Simulation summary

crystal & symmetry & case & functional & density of states within about 0.4 eV of the Fermi level [states/eV per atom] \\
\hline
tetragonal Rh3CuAl2 & P4/mmm & - & hybrid DFT (HSE06) & 0.336 \\
Be12Au & I4/mmm & - & N12 & 0.234 \\
SrZn2 & P6/mmm & Ag substituting for Zn, 1 in 24 & DFT (r2SCAN) & 0.657 \\
monoclinic NbMoCr3C2 & Cm & - & DFT (LDA) & 0.700 \\